Simulation summary

AcAs [P63/mmc] by r2SCAN+rVV10 => net magnetic moment 0.0 μB/atom
MnGeO4 [P2/c] by r2SCAN => net magnetic moment 0.0 μB/atom
isokite (CaMgPO4F) by r2SCAN => net magnetic moment 0.0 μB/atom
Cu7Fe10TcO24 [C2/m] by r2SCAN => net magnetic moment 0.0 μB/atom
calcium hexafluorosilicate [R-3] by r2SCAN => net magnetic moment 0.0 μB/atom
Ba3FeWN5 [Pnnm] by r2SCAN => net magnetic moment 0.0 μB/atom
Zr3SrCS5 [Amm2] by r2SCAN => net magnetic moment 0.0 μB/atom
TiRhYO5 [Pbam] by r2SCAN+rVV10 => net magnetic moment 0.0 μB/atom
CaScAlSiO6 [P21/c] by r2SCAN => net magnetic moment 0.0 μB/atom
PtCu2Si [P1] by r2SCAN => net magnetic moment 0.0 μB/atom
Ir2SrO5 [Pmma] by r2SCAN (remark: the magnetic order is undecided) => net magnetic moment 0.0 μB/atom
AuGe2BO6 [C2] by r2SCAN => net magnetic moment 0.0 μB/atom
PtAg4Se3 [P3] by r2SCAN+rVV10 => net magnetic moment 0.0 μB/atom
Nb7O17 [P-4m2] by r2SCAN => net magnetic moment 0.0 μB/atom
Ni3MoAs3 [Pnma] by r2SCAN+rVV10 => net magnetic moment 0.0 μB/atom
Sn2LiK4N3 [P1] by r2SCAN (remark: the magnetic order is undecided) => net magnetic moment 0.1 μB/atom
SnRhIn6Cu8O16 [P1] by r2SCAN (remark: the magnetic order is undecided) => net magnetic moment 0.0 μB/atom
Mo2Ti3N5 [R-3m] by r2SCAN => net magnetic moment 0.0 μB/atom
Cu4Na3O8 [C2/m] by r2SCAN (remark: the magnetic order is undecided) => net magnetic moment 0.1 μB/atom
Cu2TiO5 [C2/c] by r2SCAN => net magnetic moment 0.0 μB/atom
MnZrLuB6 [P6mm] by r2SCAN => net magnetic moment 0.3 μB/atom
Pt2Rb9C4I5 [C2/m] by r2SCAN+rVV10 => net magnetic moment 0.0 μB/atom
Ga5Cu3Ba [P2_1/m] by r2SCAN => net magnetic moment 0.0 μB/atom
Be4HgSe5 [P3] by r2SCAN+rVV10 => net magnetic moment 0.0 μB/atom
TiScCN [R3m] by r2SCAN => net magnetic moment 0.0 μB/atom
Bi4Sn2GaAg [Cm] by r2SCAN+rVV10 => net magnetic moment 0.0 μB/atom
Ge2WO7 [C222_1] by r2SCAN+rVV10 => net magnetic moment 0.0 μB/atom
Mg5SiP2 [C2/c] by r2SCAN+rVV10 => net magnetic moment 0.0 μB/atom
TeSe2 [Ama2] by r2SCAN+rVV10 => net magnetic moment 0.0 μB/atom
barium titanium sulfide [Cmc2_1] by r2SCANh => net magnetic moment 0.0 μB/atom
Ti2AsF [R-3m] by r2SCAN+rVV10 (remark: the magnetic order is undecided) => net magnetic moment 0.0 μB/atom
In2FeSe3S [P2_1/m] by r2SCAN+rVV10 => net magnetic moment 0.0 μB/atom